{"compound": "Rh3Al4", "space_group": "R-3m, #166", "system": "(0001) slab, slab thickness = 13.4 Å", "method": "LDA", "density of states within about 0.2 eV of the Fermi level [states/eV per atom]": 0.474}
{"compound": "Nb4Rh", "space_group": "R-3m", "system": "(10-11) surface, 11.4 Å film", "method": "HSE06", "density of states within about 0.2 eV of the Fermi level [states/eV per atom]": 0.769}
{"compound": "Nb5Ru", "space_group": "P4/mmm, #123", "method": "r2SCAN", "density of states within about 0.2 eV of the Fermi level [states/eV per atom]": 0.735}
{"compound": "Au4In", "space_group": "I4/m, #87", "method": "TM", "density of states within about 0.2 eV of the Fermi level [states/eV per atom]": 0.297}
{"compound": "LaIrNi2", "space_group": "R3m, #160", "system": "(11-20) slab, slab thickness = 8.4 Å", "method": "LDA", "density of states within about 0.2 eV of the Fermi level [states/eV per atom]": 1.177}
{"compound": "Ni2Si", "space_group": "Pmmn, #59", "system": "(010) slab, slab thickness = 9.4 Å", "method": "HSEsol", "density of states within about 0.2 eV of the Fermi level [states/eV per atom]": 0.369}
{"compound": "V3Zn3Al", "space_group": "P6_3/m, #176", "system": "(0001) slab, slab thickness = 8.7 Å", "method": "PBEsol", "density of states within about 0.2 eV of the Fermi level [states/eV per atom]": 0.744}
{"compound": "ZrPtGe", "space_group": "Pnma", "system": "(001) surface, 15.3 Å film", "method": "mBEEF", "density of states within about 0.2 eV of the Fermi level [states/eV per atom]": 0.405}
{"compound": "Nb3CrAl2C2", "space_group": "P3m1, #156", "system": "(11-20) slab, slab thickness = 4.6 Å", "method": "HSE06", "density of states within about 0.2 eV of the Fermi level [states/eV per atom]": 0.310}
{"compound": "WNiSi", "space_group": "Pnma, #62", "system": "(001) slab, slab thickness = 10.4 Å", "method": "PBEsol", "density of states within about 0.2 eV of the Fermi level [states/eV per atom]": 0.602}
{"compound": "Nb6CP2", "space_group": "C2/m", "method": "r²SCAN+SOC", "density of states within about 0.2 eV of the Fermi level [states/eV per atom]": 0.428}
{"compound": "Mg3Zr4", "system": "(101) film, about 9 Å thick ({771} on the underlying cubic axes), with In for the outermost Mg", "method": "vdW-DF3-opt2", "density of states within about 0.2 eV of the Fermi level [states/eV per atom]": 1.028}
{"compound": "Y8RuCu2", "space_group": "C2/m, #12", "system": "(110) slab, slab thickness = 9.6 Å", "method": "HISS", "density of states within about 0.2 eV of the Fermi level [states/eV per atom]": 0.837}
{"compound": "TaH2", "system": "film, in (111) orientation,, approx. thickness 10 Å, N instead of the outermost H", "method": "r2SCAN", "density of states within about 0.2 eV of the Fermi level [states/eV per atom]": 0.400}
{"compound": "Ti3W", "space_group": "Cmcm, #63", "method": "r²SCAN+SOC", "density of states within about 0.2 eV of the Fermi level [states/eV per atom]": 1.433}
{"compound": "NbMo2", "space_group": "I4/mmm", "method": "MVS", "density of states within about 0.2 eV of the Fermi level [states/eV per atom]": 0.434, "mean Fermi velocity [10⁵ m/s]": 8.035}
{"compound": "LaCuAuGe2", "space_group": "I-4m2", "system": "(100) surface, 4.3 Å film", "method": "r²SCAN+rVV10+SOC", "density of states within about 0.2 eV of the Fermi level [states/eV per atom]": 0.332}
{"compound": "Au3Ag5", "space_group": "I-4m2, #119", "system": "(100) slab, slab thickness = 8.1 Å", "method": "PBEsol", "density of states within about 0.2 eV of the Fermi level [states/eV per atom]": 0.316}
{"compound": "NbAu2Ag", "space_group": "R3m", "system": "(11-20) surface, 5.8 Å film", "method": "PBEsol", "density of states within about 0.2 eV of the Fermi level [states/eV per atom]": 0.868}
{"compound": "Ta5Nb2", "system": "film, in (101) orientation,, ~10 Å thick ({710} of the parent cubic lattice), outermost Ta replaced by W", "method": "HSE06", "density of states within about 0.2 eV of the Fermi level [states/eV per atom]": 0.743}
{"compound": "Sc4PdIn3", "system": "film, in (110) orientation,, ca. 9 Å thick, in the ordered crystal's own setting, outermost In sites occupied by Ga", "method": "HSE12s", "density of states within about 0.2 eV of the Fermi level [states/eV per atom]": 0.511}
{"compound": "NiCu5", "space_group": "Amm2, #38", "system": "(010) slab, slab thickness = 3.8 Å", "method": "r²SCAN+rVV10", "density of states within about 0.2 eV of the Fermi level [states/eV per atom]": 0.416, "spin polarisation near the Fermi level [%]": -13.66, "largest spin moment on one atom [μB]": 0.652}
{"compound": "LaRuSn", "space_group": "C2/m, #12", "system": "(001) slab, slab thickness = 19.9 Å", "method": "r2SCAN", "density of states within about 0.2 eV of the Fermi level [states/eV per atom]": 0.432}
{"compound": "Au3Sn2Sb", "space_group": "C2/c, #15", "system": "(001) slab, slab thickness = 9.5 Å", "method": "r²SCAN+D3(BJ)-ATM", "remark": "doubtful", "density of states within about 0.2 eV of the Fermi level [states/eV per atom]": 0.358}
{"compound": "Ti4RhPd", "space_group": "P4/mmm, #123", "system": "(110) slab, slab thickness = 8.6 Å", "method": "r2SCAN", "density of states within about 0.2 eV of the Fermi level [states/eV per atom]": 1.016}
{"compound": "La9Ga4", "space_group": "I4/m, #87", "system": "(110) slab, slab thickness = 8.6 Å", "method": "r2SCAN", "density of states within about 0.2 eV of the Fermi level [states/eV per atom]": 0.919}
{"compound": "AuCu3-type Pu3Ga", "system": "(111) slab, slab thickness = 5.1 Å", "method": "EV93", "remark": "not the ground state", "density of states within about 0.2 eV of the Fermi level [states/eV per atom]": 3.381, "spin polarisation near the Fermi level [%]": 84.44, "largest spin moment on one atom [μB]": 5.800}
{"compound": "Ca3Ir2Ge4", "space_group": "C2/m, #12", "system": "(010) slab, slab thickness = 4.3 Å", "method": "r2SCAN", "remark": "doubtful", "density of states within about 0.2 eV of the Fermi level [states/eV per atom]": 0.427}
{"compound": "Hf2TiMoN2", "space_group": "Amm2", "system": "(010) surface, 11.2 Å film", "method": "r2SCAN", "density of states within about 0.2 eV of the Fermi level [states/eV per atom]": 0.574}
{"compound": "BaPtGa2", "space_group": "R-3m, #166", "system": "(11-20) slab, slab thickness = 4.3 Å", "method": "r2SCAN", "density of states within about 0.2 eV of the Fermi level [states/eV per atom]": 0.522}
{"compound": "Cu3Au-type Pt3In", "system": "(311) slab, slab thickness = 3.6 Å", "method": "PBEsol", "density of states within about 0.2 eV of the Fermi level [states/eV per atom]": 0.813}
{"compound": "Cs2TaBr2I4", "space_group": "C2/m", "method": "HSE06", "density of states within about 0.2 eV of the Fermi level [states/eV per atom]": 0.373}